{"compound": "lanthanum nickel phosphide (La2Ni4P3)", "space_group": "I-4m2, No. 119", "method": "HSE06", "volume [Å³ per atom]": 16}
{"compound": "bismuth scandium chloride (BiScCl6)", "space_group": "R-3, No. 148", "method": "PBEsol", "volume [Å³ per atom]": 26}